Computed values

Calculations on a sheet of In₃GaTe₄ (ε_biax = +4.5% in plane) with TPSS yield a valence band maximum below the vacuum level of 5.31 eV.

Calculations on a sheet of MoWTe₄ (ε_biax = +0.75% in plane) with DFT-PBE yield a valence band maximum below the vacuum level of 4.75 eV.

With revTPSS, we obtain for a sheet of bismuth triselenide a valence band maximum below the vacuum level of 6.06 eV.

With DFT-r2SCAN, we obtain for a sheet of tin(II) selenide a valence band maximum below the vacuum level of 4.73 eV.

With PW91, we obtain for a sheet of HfTiS₂Se₂ (uniaxially strained by +1.5% along a shortest lattice vector, transverse dimensions unchanged) a valence band maximum below the vacuum level of 5.69 eV.

Calculations on a sheet of SnSSe (ε_biax = +2.4% in plane) with DFT-HSE06 (remark: doubtful) yield a valence band maximum below the vacuum level of 6.80 eV.

Calculations on a sheet of CdSnI₄ (cell parameters taken from PbSnI₄) with SCAN yield a valence band maximum below the vacuum level of 6.32 eV.

With PBE+D3(BJ), we obtain for a sheet of Ge₂SiP₃ a valence band maximum below the vacuum level of 5.70 eV.

Calculations on a sheet of SnO2 (+2% uniaxial strain in its plane, at right angles to a shortest lattice vector) with DFT-PBEsol yield a valence band maximum below the vacuum level of 8.33 eV.

With HSE06@PBE, we obtain for a sheet of HSnPO₃ (uniaxial strain of +2.25% in the sheet plane, transverse to the shortest primitive vector, no Poisson relaxation) a valence band maximum below the vacuum level of 6.90 eV.

With r²SCAN+rVV10, we obtain for a sheet of BiSbTe₃ (ε_biax = +3.2% in plane) a valence band maximum below the vacuum level of 5.42 eV.

Calculations on a sheet of In3Al2GaSe4Te2 with DFT-PBEsol yield a valence band maximum below the vacuum level of 5.52 eV.

With PBE+D3(BJ), we obtain for a sheet of WS2 a valence band maximum below the vacuum level of 5.68 eV.

Calculations on a sheet of Mo2SeS3 with DFT-PBEsol yield a valence band maximum below the vacuum level of 5.80 eV.

With DFT-PBE, we obtain for a sheet of Ga₂TeSe (uniaxial strain of +1% parallel to the shortest primitive vector) (remark: doubtful) a valence band maximum below the vacuum level of 5.57 eV.

Calculations on a sheet of Bi₃SbTe₆ with HSE06@PBE yield a valence band maximum below the vacuum level of 5.42 eV.